Calculated properties

sX-LDA predicts that the Zn2MgS3 (010) surface (Imm2) (t_film = 11.6 Å) has a calculated smallest direct gap of 3.414 eV.
HSE12 gives the ordered Mg0.5Zn0.5S (11-20) surface (P3m1) (t_film = 3.9 Å) a calculated smallest direct gap of 4.788 eV.
SCAN+rVV10 gives the Zn2CdSSe2 (100) surface (I-4m2) (t_film = 10.0 Å) a calculated smallest direct gap of 1.868 eV.
DFT-HSE06 predicts that the Mg2GeO4 (001) surface (Fddd) (t_film = 5.4 Å) has a calculated smallest direct gap of 4.690 eV. As measured, Mg2GeO4 (spinel, Fd-3m) has an optical gap of 5.1 eV (film, spectroscopic ellipsometry).
DFT (LDA) predicts that a free-standing 2D crystal of PtSe2 (R-3m) (2-layer) has a calculated smallest direct gap of 1.124 eV.
HISS predicts that ordered NaNbSe1.5S0.5 (P3m1) has a calculated smallest direct gap of 1.175 eV.
DFT-HSE06 predicts that the (100) surface of K2CaBr4 (C2/m) (18.3 Å film) has a calculated smallest direct gap of 5.315 eV.
DFT-r2SCAN gives RhAsTe (Pca21) a calculated smallest direct gap of 1.107 eV.
DFT-HSE06 gives KMg2Cd2As3 (R-3m) a calculated smallest direct gap of 0.808 eV.
HSE06@PBE predicts that a free-standing 2D crystal of AlTe (C2/m) (layer number N = 1) has a calculated smallest direct gap of 2.583 eV.
DFT-PBEsol predicts that BiY2SbO8 (Cmmm) has a calculated smallest direct gap of 0.391 eV.
HSE06+D3(BJ) predicts that a free-standing 2D crystal of Bi5SbS2Te7 (Cm) (2-layer) has a calculated smallest direct gap of 1.141 eV and a hole mass (harmonic mean over directions) of 1.241 m_e.